Calculated properties

When MnFe2Pt3Ni6 (space group Pmm2, orthorhombic) (under biaxial strain of +2.4% in the (100) plane) is calculated with DFT-PBEsol, the D(E) averaged from about 0.4 eV below to about 0.4 eV above EF is 0.799 states/eV per atom, the spin polarization P close to the Fermi level is -36.23 %, the largest single-site spin moment (m_max) is 3.418 μ_B, the E_strained − E_unstrained is 11.01 meV/atom and the mean in-plane stress (negative in compression) is 6.063 GPa.
When KYAg10 (space group P6/mmm, hexagonal) (+0.8% strain applied along the [1-100] axis) is calculated with vdW-DF, the D(E) averaged from about 0.4 eV below to about 0.4 eV above EF is 0.414 states/eV per atom.
When CsHfF3 (space group Pm-3m, cubic) is calculated with DFT-PBE, the D(E) averaged from about 0.4 eV below to about 0.4 eV above EF is 0.823 states/eV per atom, the elastic constant C11 is 111.2 GPa, the elastic constant C12 is 40.82 GPa and the elastic constant C44 is -7.08 GPa.
When Ni8Ge3Si5 (space group Cm, monoclinic) (-2.4% strain applied along the [010] axis) is calculated with DFT-PBEsol, the D(E) averaged from about 0.4 eV below to about 0.4 eV above EF is 0.294 states/eV per atom, the E_strained − E_unstrained is 2.480 meV/atom and the σ (uniaxial, tension positive) is -1.906 GPa.
When Ru3Cu2NiAl6 (space group Cmmm, orthorhombic) (-2.4% strain applied along the [010] axis) is calculated with rev-vdW-DF2, the D(E) averaged from about 0.4 eV below to about 0.4 eV above EF is 0.302 states/eV per atom.
We ran BLYP on CaCH2Se3Cl (space group C2/m, monoclinic) and found that its D(E) averaged from about 0.4 eV below to about 0.4 eV above EF is 0.206 states/eV per atom.
When Co7Si4 (space group P-6m2, hexagonal) is calculated with rSCAN, the D(E) averaged from about 0.4 eV below to about 0.4 eV above EF is 0.772 states/eV per atom, the spin polarization P close to the Fermi level is -44.28 % and the largest single-site spin moment (m_max) is 1.668 μ_B.
We ran DFT-r2SCAN on Pd3Co3GeSi2 (space group P-6, hexagonal) (nonmagnetic calculation) (remark: doubtful) and found that its D(E) averaged from about 0.4 eV below to about 0.4 eV above EF is 0.914 states/eV per atom.
When Li4Fe4PAs3 (space group Amm2, orthorhombic) is calculated with MS2 (remark: doubtful: the result may owe much to the strain of another method's geometry), the D(E) averaged from about 0.4 eV below to about 0.4 eV above EF is 0.301 states/eV per atom, the spin polarization P close to the Fermi level is 1.31 % and the largest single-site spin moment (m_max) is 0.814 μ_B.
When TaV3O8 (space group Cmmm, orthorhombic) is calculated with DFT-PBE (remark: doubtful: the average over energy may be far from the value at the Fermi level itself, and can even change the other way), the D(E) averaged from about 0.4 eV below to about 0.4 eV above EF is 0.408 states/eV per atom and the spin polarization P close to the Fermi level is 96.77 %.
When TaNb5Mo6Al4 (space group C2, monoclinic) (under biaxial strain of +2.4% in the (001) plane) is calculated with DFT-r2SCAN (remark: doubtful), the D(E) averaged from about 0.4 eV below to about 0.4 eV above EF is 0.812 states/eV per atom.
When Fe5Co4Pt2Ni3 (space group P4mm, tetragonal) (under uniaxial strain of +3% in the [001] direction, other dimensions fixed) is calculated with DFT-PBE, the D(E) averaged from about 0.4 eV below to about 0.4 eV above EF is 1.017 states/eV per atom, the spin polarization P close to the Fermi level is -60.05 %, the largest single-site spin moment (m_max) is 2.858 μ_B and the σ (uniaxial, tension positive) is 6.246 GPa.
We ran DFT (LDA) on hexagonal Mg2Ni and found that its D(E) averaged from about 0.4 eV below to about 0.4 eV above EF is 0.488 states/eV per atom.
We ran PW91 on W2AlN3 (space group P3m1, trigonal) and found that its D(E) averaged from about 0.4 eV below to about 0.4 eV above EF is 0.544 states/eV per atom.
When TaNbAl10 (space group P312, trigonal) (under biaxial strain of +0.75% in the (0001) plane) is calculated with DFT-PBE (remark: doubtful), the D(E) averaged from about 0.4 eV below to about 0.4 eV above EF is 0.483 states/eV per atom.
We ran DFT-PBE on Ba3HfPb2O9 (space group P4/mmm, tetragonal) (remark: doubtful) and found that its D(E) averaged from about 0.4 eV below to about 0.4 eV above EF is 0.042 states/eV per atom.